| compound | space group | case | method | electron affinity [eV] |
|---|---|---|---|---|
| BeZnS$_2$ | - | (11$\bar{2}$0) surface slab, about 7 Å thick ({110} on the underlying cubic axes), with O for the outermost S | LDA | 3.8 |
| Pb4SnS3Se2 | Imm2 | (010) surface, 11.9 Å film | HSE06 | 3.0 |
| KO$_3$Br(11$\bar{2}$0) surface | R3m, rhombohedral | 8.9 Å film | r2SCAN | 2.3 |
| CrPO$_5$ | - | $\mathrm{N_{P}}$ in a sheet, 1 in 4 | r2SCAN | 5.7 |